Simulation summary

When Pb on Bi's site in Bi2MgO4 (C2/m) is calculated with r²SCAN with HSE06 band edges, the unpaired electrons (charge +1) is 0.00, the unpaired electrons (charge 0) is 1 and the unpaired electrons (charge -1) is 0.00. When a dilute substitutional Ba impurity at the Hf site in rocksalt HfN is calculated with r2SCAN, the heat of solution at saturation is 3.99 eV and the change of volume is 14.7 Å³ per solute atom. When tetragonal Zn3P2S8(001) (P-4n2, tetragonal) (outermost layer a half-occupied layer of Zn, subsurface Zn and 2 S, from the bulk band edges) is calculated with HSE06, the electron affinity is 3.89 eV. When the Ba-Ba pair (Ba(Hf)–Ba(Hf)) in monoclinic HfO2 is calculated with HSE06 (remark: Ba_Hf–Ba_Hf(-2) has rearranged away from the named sites), the transition level above valence band (0/-2) is 1.88 eV, the transition level below conduction band (0/-2) is 3.80 eV, the transition level above valence band (-2/-4) is 2.09 eV and the transition level below conduction band (-2/-4) is 3.60 eV. We ran r²SCAN with HSE06 band edges on interstitial Sc in ScTaO4 (Pnc2) (remark: further charges may be stable) and found that its transition level above valence band (+3/+2) is 4.28 eV, its transition level below conduction band (+3/+2) is 0.96 eV, its transition level above valence band (+2/+1) is 4.58 eV and its transition level below conduction band (+2/+1) is 0.66 eV. We ran r²SCAN with HSE06 band edges on an interstitial H atom in orthorhombic Cd2BeO3 (Cmc2_1, orthorhombic) (at the allowed chemical potentials that minimize its formation energy) and found that its formation energy with Fermi level at valence band top (charge +1) is -1.15 eV and its formation energy with Fermi level at valence band top (charge 0) is 0.97 eV. We ran r²SCAN+rVV10 on monoclinic Ag3BiTe4(100) (C2/m, monoclinic) (outermost layer Te, subsurface 2 Ag) and found that its work function is 5.18 eV. We ran r2SCAN on orthorhombic CaNiGe2(110) (Cmcm, orthorhombic) (outermost layer Ca, subsurface Ge) and found that its surface energy is 0.94 J/m2. We ran r²SCAN with HSE06 band edges on a substitutional O impurity at the As site in monoclinic Zn2Sn2AsP3 (C2, monoclinic) (at the allowed chemical potentials that minimize its formation energy) and found that its formation energy with Fermi level at valence band top (charge +1) is 1.26 eV, its formation energy with Fermi level at valence band top (charge 0) is 2.21 eV, its formation energy with Fermi level at valence band top (charge -1) is 2.83 eV, its formation energy with Fermi level at valence band top (charge -2) is 4.55 eV and its formation energy with Fermi level at valence band top (charge -3) is 6.41 eV. When the As-S pair (As(N)–S(N)) in wurtzite GaN is calculated with r2SCAN, the lowest energy found relative to the nearest pair (charge +1, 4.5 Å apart) is -0.07 eV. When a self-localized electron in orthorhombic Ag2HgSiS4 (Pmn2_1, orthorhombic) is calculated with r2SCAN (remark: no self-trapped carrier was found), the trapping energy is 0.00 eV. We ran HSE06 on the Ga-Ga pair (Ga(As)–Ga(As)) in zincblende GaAs (F-43m, cubic) and found that its binding energy (positive if they attract) (Fermi level at the valence band's top) is 0.61 eV, its binding energy (positive if they attract) (Fermi level at mid-gap) is 0.70 eV, its binding energy (positive if they attract) (Fermi level at the conduction band's bottom) is -0.56 eV and its binding energy (positive if they attract) (between neutral defects) is 0.73 eV.